| Formula | Symmetry | Theory | Remark | Highest Γ-point phonon frequency [cm-1] |
|---|---|---|---|---|
| AuZn5 | Cmmm | MACE-MPA-0 (machine-learned potential) | without LO-TO splitting | 151 |
| AuCaO2 | #65 | PBEsol | without LO-TO splitting | 512 |